First-principles data

Compound  Space group  Theory  Wavelength of the reflectance dip [nm]  R at the reflectance dip [%]
Sc2WSi2  P4/mbm  r²SCAN  700  44